First-principles data

| formula | symmetry | method | ε(0) |
|---|---|---|---|
| SrAcAlO4 | No. 12 | r2SCAN | 18.0 |
| ZrVO3(PO4) | No. 14 | r2SCAN | 8.3 |
| alpha-CaAlF5 | - | r2SCAN | 5.7 |
| Cs4Ta3SbF24 | No. 148 | r2SCAN | 6.5 |